Computed values

rev-vdW-DF2 predicts that solid Cr(C6H5F)(CO)3 (C6H5F has SMILES Fc1ccccc1) (P21/c phase, molecular solid, 4 formula units in each primitive cell) (remark: this method missed its lab check on differences between like compounds; this functional's sublimation energies depend on the pseudopotentials) has an energy of sublimation in the static-lattice approximation of 99.8 kJ/mol, an enthalpy change on sublimation at 298 K of 93.6 kJ/mol, an energy required to separate the crystal into isolated molecules frozen at their crystal geometry of 104.3 kJ/mol and a monomer relaxation energy E(optimized) − E(crystal geometry) of -4.5 kJ/mol.
PBE0-D4//rev-vdW-DF2 predicts that the sublimation Ag4(C6H14PSSe)4(s) → Ag4(C6H14PSSe)4(g) (C6H14PSSe has SMILES CC(C)P(=S)([Se-])C(C)C) (molecular crystal, space group P21/c, 4 formula units per primitive cell, an ordered model of a disordered crystal) (remark: the same calculation in rev-vdW-DF2 missed its lab check on differences between like compounds) has an energy of sublimation in the static-lattice approximation of 227.5 kJ/mol, an enthalpy of sublimation at 298 K, estimated as the static sublimation energy minus 2RT of 222.5 kJ/mol and a dispersion component (D4) of the static energy of sublimation of 264.1 kJ/mol.
r2SCAN-D4//rev-vdW-DF2 predicts that the sublimation Ga2(CH2SiMe3)4(dmae)2(s) → Ga2(CH2SiMe3)4(dmae)2(g) (CH2SiMe3 has SMILES C[Si](C)(C)[CH2-]) (C2/c molecular solid, 2 f.u. in each primitive cell, hypothetical packing borrowed from the analogous indium compound) (remark: the same calculation in rev-vdW-DF2 missed its lab check on differences between like compounds) has an energy of sublimation in the static-lattice approximation of 151.9 kJ/mol, an enthalpy of sublimation at 298 K, estimated as the static sublimation energy minus 2RT of 147.0 kJ/mol and a dispersion component (D4) of the static energy of sublimation of 112.2 kJ/mol.
r2SCAN+rVV10//rev-vdW-DF2 gives the sublimation Li2(hmds)2(C5H10O)2(s) → Li2(hmds)2(C5H10O)2(g) (C5H10O has SMILES C1CCOCC1) (P21/c phase, molecular solid, 4 formula units in each primitive cell) (remark: the same calculation in rev-vdW-DF2 missed its lab check on differences between like compounds) an energy of sublimation in the static-lattice approximation of 153.0 kJ/mol and an enthalpy of sublimation at 298 K, estimated as the static sublimation energy minus 2RT of 148.1 kJ/mol.
r2SCAN-D4//rev-vdW-DF2 predicts that the sublimation Sr2(C9H19N4)4(s) → Sr2(C9H19N4)4(g) (C9H19N4 has SMILES CC(=CC(C)=NN(C)C)[N-]N(C)C) (molecular crystal, space group P21/c, 2 formula units per primitive cell) (remark: the same calculation in rev-vdW-DF2 missed its lab check on differences between like compounds) has an energy of sublimation in the static-lattice approximation of 209.2 kJ/mol, an enthalpy of sublimation at 298 K, estimated as the static sublimation energy minus 2RT of 204.3 kJ/mol and a dispersion component (D4) of the static energy of sublimation of 144.0 kJ/mol.
r2SCAN+rVV10//rev-vdW-DF2 gives solid Cr(C17H23)2 (C17H23 has SMILES CC(C)(C)c1c[c-](C(C)(C)C)c2ccccc12) (P21/c phase, molecular solid, 4 formula units in each primitive cell) (remark: the same calculation in rev-vdW-DF2 missed its lab check on differences between like compounds) an energy of sublimation in the static-lattice approximation of 163.3 kJ/mol and an enthalpy of sublimation at 298 K, estimated as the static sublimation energy minus 2RT of 158.4 kJ/mol.
rev-vdW-DF2 gives the sublimation 1/2 Ga2(C5H9O2)2(C4H9)4(s) → GaC13H27O2(g) (C5H9O2 has SMILES [O-]CC1CCCO1, C4H9 has SMILES [CH2-]C(C)C) (hypothetical molecular solid isotypic with the aluminum analogue, P-1, Z(primitive) = 1) (remark: this method missed its lab check on differences between like compounds; this functional's sublimation energies depend on the pseudopotentials) an energy of sublimation in the static-lattice approximation of 153.1 kJ/mol and an enthalpy change on sublimation at 298 K of 148.8 kJ/mol.
r2SCAN-D4//rev-vdW-DF2 predicts that solid TiZr(C5H11NO2)3(C3H7O)2 (C5H11NO2 has SMILES CN(CC[O-])CC[O-], C3H7O has SMILES CCC[O-]) (crystalline molecular solid, C2/c, 4 formula units per primitive unit cell, crystallographic disorder removed in the model) (remark: the same calculation in rev-vdW-DF2 missed its lab check on differences between like compounds) has an energy of sublimation in the static-lattice approximation of 156.6 kJ/mol, an enthalpy of sublimation at 298 K, estimated as the static sublimation energy minus 2RT of 151.6 kJ/mol and a dispersion component (D4) of the static energy of sublimation of 101.2 kJ/mol.
r2SCAN-D4//rev-vdW-DF2 gives the sublimation 1/2 In2(dmae)2(Me)4(s) → InC6H16NO(g) (molecular crystal, space group Pna21) (remark: the same calculation in rev-vdW-DF2 missed its lab check on differences between like compounds) an energy of sublimation in the static-lattice approximation of 132.9 kJ/mol and an enthalpy change on sublimation at 298 K of 127.6 kJ/mol.
rev-vdW-DF2 gives the sublimation Ga2(NHtBu)2(NMe2)4(s) → Ga2(NHtBu)2(NMe2)4(g) (molecular crystal, space group P21/c, 2 formula units per primitive cell, hypothetical packing copied from the Al analogue) (remark: this method missed its lab check on differences between like compounds; this functional's sublimation energies depend on the pseudopotentials) an energy of sublimation in the static-lattice approximation of 138.1 kJ/mol, an enthalpy of sublimation at 298 K, estimated as the static sublimation energy minus 2RT of 133.1 kJ/mol, an energy required to separate the crystal into isolated molecules frozen at their crystal geometry of 139.4 kJ/mol and a monomer relaxation energy E(optimized) − E(crystal geometry) of -1.3 kJ/mol.
r2SCAN-D4//rev-vdW-DF2 gives the sublimation Ga2(C5H12N3)2(NMe2)4(s) → Ga2(C5H12N3)2(NMe2)4(g) (C5H12N3 has SMILES CN(C)C(=[N-])N(C)C) (molecular crystal, SG P-1, 2 f.u./primitive cell, hypothetical packing from the Al analog, disordered structure modeled as ordered) (remark: the same calculation in rev-vdW-DF2 missed its lab check on differences between like compounds) an energy of sublimation in the static-lattice approximation of 141.3 kJ/mol, an enthalpy of sublimation at 298 K, estimated as the static sublimation energy minus 2RT of 136.3 kJ/mol and a dispersion component (D4) of the static energy of sublimation of 96.4 kJ/mol.